Simulation summary

vdW-DF-C09 run on RuPt2Te6 (C2/m) finished: density of states within about 0.2 eV of the Fermi level = 0.474 states/eV per atom